DFT results

Calculations on a (110) slab of dreyerite (BiVO4) (7.7 Å slab) with DFT (PBEsol) yield a surface energy σ of 0.57 J m⁻².
With DFT (PBE), we obtain for the (001) surface of Hf3C2N [Immm] (9.7 Å film) (remark: doubtful: it includes the strain energy of another functional's geometry) a surface energy σ of 4.13 J m⁻².
With DFT-LDA, we obtain for a (111) slab of Al [Fm-3m] (18.7 Å slab) a surface energy σ of 0.98 J m⁻². Measurements on Al (Fm-3m) find a mean surface energy of 0.98 J/m² (crystal-vapor).
Calculations on a (11-20) slab of Ga2AlAs2Sb [P3m1] (10.3 Å slab) with TPSS (remark: doubtful: it includes the strain energy of another functional's geometry) yield a surface energy σ of 0.51 J m⁻².
With DFT (PBEsol), we obtain for the (100) surface of InGa2N3 [Cmc21] (9.9 Å film) a surface energy σ of 1.75 J m⁻².
With rev-vdW-DF2, we obtain for the (010) surface of Hf2W2N5 [C2/m] (4.3 Å film) (remark: doubtful: it includes the strain energy of another functional's geometry) a surface energy σ of 1.63 J m⁻².
Calculations on a (100) slab of ordered Si1.5Ge0.5C [I-4m2] (8.2 Å slab) with DFT (PBE) yield a surface energy σ of 1.13 J m⁻².
With MACE-MPA-0 (machine-learned potential), we obtain for a (010) slab of ordered Mg0.5Zn0.5O [Cmmm] (7.7 Å slab) a surface energy σ of 2.92 J m⁻².